Simulation summary

Task: estimate the DFT-PBE result for LaCo2BO6 [R32].
Answer: average DOS within approximately ±0.2 eV of the Fermi level 0.774 states/eV per atom, spin polarisation in the vicinity of the Fermi level -68.22 % and maximum local spin moment 1.975 Bohr magnetons

Task: estimate the DFT-PBE result for La3GdPt4Bi4 [P-43m] (uniaxial strain ε = -0.75% along [001]).
Answer: net magnetic moment μ 0.58 μ_B/atom